DFT results

According to PBEsol, monoclinic ScInAl2N4 (Pm) (remark: doubtful: the cell and its end members may not have kept one structure) has an energy of mixing from InAlN2 and ScAlN2 in the Pmn21 structure of 16.43 meV/atom.